Simulation summary

With harmonic transition-state theory on optB88-vdW//rev-vdW-DF2, we obtain for protonation of adsorbed acac by H2O* to form Hacac* and OH* on Ru(10-15) (Hacac: acetylacetone (enol), acac: acetylacetonate) (remark: the same calculation in rev-vdW-DF2 missed its lab check on barriers) a 200 °C forward rate constant per site at unit coverages, log10(k/s⁻¹) of 7.4, a 300 °C forward rate constant per site at unit coverages, log10(k/s⁻¹) of 8.1, a 400 °C forward rate constant per site at unit coverages, log10(k/s⁻¹) of 8.5 and a log10 of the reverse reaction rate per site in s⁻¹ at unit coverages and 300 °C of 7.5.
With harmonic transition-state theory on optB88-vdW//rev-vdW-DF2, we obtain for the reaction MoO2(acac)2* → MoO2(CH3C(O)CC(CH3)O)(acac)* + H* on Mo(110) precovered with 9.1 H per nm² (1.75 nm² cell, acac: acetylacetonate) (remark: the same calculation in rev-vdW-DF2 missed its lab check on clean surfaces' barriers; may be too fast, as any rise to the separated fragments isn't counted) a log10 of the forward rate coefficient in s⁻¹ at 200 °C of 7.0, a log10 of the forward rate coefficient in s⁻¹ at 300 °C of 8.0, a log10 of the forward rate coefficient in s⁻¹ at 400 °C of 8.8 and a log10(reaction probability per collision from the gas) at 300 °C, site blocking by the layer ignored of 0.0.